Computed values

With WC, we obtain for an As atom occupying a N lattice site (site 2 of 2) in LiCaGaN2 in P2_1/c, No. 14 (1 in 16) (remark: doubtful: it includes the strain energy of another functional's geometry) a substitution energy of 2.58 eV.
With PBEsol, we obtain for the (100) facet of Ni5Sn in Cmmm, No. 65 (5.5 Å film) a work function of 4.85 eV.
With BEEF-vdW, we obtain for the (010) surface of La2PtSn2 in C2/m (9.3 Å film) a density of states within about 0.2 eV of the Fermi level of 0.960 states/eV per atom.
With HSE06, we obtain for the (100) surface of InPS2Se2 in C2 (11.8 Å film) an ionization potential of 6.56 eV.
With PBEsol, we obtain for the (10-10) facet of Mg6RhAg2 in P-3m1, No. 164 (8.0 Å film) a work function of 3.75 eV.
Calculations on bismuth tetratitanate (Bi2Ti4O11) in C2/m, No. 12 with MS-PBEl yield a computed widest gap near the Fermi level of 2.488 eV and a computed gap between filled and empty levels of 2.488 eV. Measurements on Bi2Ti4O11 (monoclinic, C2/c) find an optical gap of 3.24 eV (powder, UV-Vis diffuse reflectance).
With r2SCAN, we obtain for Cu2CdSiTe4 in Aem2 a density of states within about 0.4 eV of the Fermi level of 0.242 states/eV per atom.
Calculations on a neutral Se antisite on the Ag site in Y4AgSeS2 in P2/m, No. 10 (32-atom cell) with HSE06 yield a density of states within about 0.4 eV of the Fermi level of 0.407 states/eV per atom.
Calculations on the (001) facet of NbGe in P2_13, No. 198 (15.3 Å film) with LDA yield a density of states within about 0.2 eV of the Fermi level of 0.526 states/eV per atom.
With HSE06, we obtain for SrPtAgGa2 in Cmme, No. 67 a density of states within about 0.4 eV of the Fermi level of 0.455 states/eV per atom.
Calculations on the (010) surface of La3Al2Sn2 in Immm (6.8 Å film) with PBEsol yield a work function of 3.43 eV.
Calculations on a neutral Ag monovacancy in RuAg2Zn5 in Fmmm, No. 69 (32-atom cell) with r2SCAN yield a mean outward shift of the defect site's first shell of neighbours of -0.060 Å and a largest shift of a host atom of 0.230 Å.